DFT results

orthorhombic C2PN3Cl4 (Cmcm, No. 63) / r²SCAN+rVV10 / computed minimum vertical gap between the valence and conduction bands 3.94 eV
trigonal Rb3SrMn2F9 (P-3m1, No. 164) / r²SCAN+U shifted to the HSE06 gap / direct absorption onset at α = 1 μm⁻¹ 6.77 eV / computed absorption onset relative to the band gap 1.62 eV / direct absorption onset at α = 10 μm⁻¹ 7.78 eV / direct optical absorption coefficient α at λ = 589 nm 0.00 per μm / η_max of an ideal 0.5 μm thick solar cell (direct transitions only) 0.0 %
tetragonal RbCuF5 (P4/mmm, No. 123) / r²SCAN shifted to the HSE06 gap / n(0) 2.08 / optical dielectric constant 4.33 / real refractive index (589 nm) 2.70 / double refraction at long wavelengths 0.889 / birefringence value (Δn) at λ = 589 nm 2.049 / direct absorption onset at α = 1 μm⁻¹ 2.56 eV
orthorhombic EuAlH5 (P212121, No. 19) / r2SCAN meta-GGA / ΔE_hull 0.0 meV per atom / cohesive energy per atom 2.90 eV atom⁻¹ / density 4.38 g/cc